Calculated properties

compound, symmetry, case, method, remark, result
MnCo5Ga6, Immm, "(001) face, 6.0 Å film", r2SCAN meta-GGA, doubtful, mean distance to the nearest neighbour 2.457 Å; distance between the film's outermost nuclei 4.460 Å; shortest distance between two atoms 2.410 Å
Ba3Ru2ZnO9, P-3m1, "neutral vacancy on the Ru sublattice (V_Ru), 30-atom cell", PBEsol+DMFT, -, largest lasting moment of a d shell in the paramagnet 1.843 μB; largest instantaneous moment of a d shell 2.317 μB
Ga3AlN2As2, Pm, "neutral vacancy on the Al sublattice (V_Al), 32-atom cell, from the pure elements", PET-OMAD-S (machine-learned potential), -, defect formation energy 1.60 eV
AuInBi, P3m1, -, GGA-PBEsol, -, volume 25.8 Å³/atom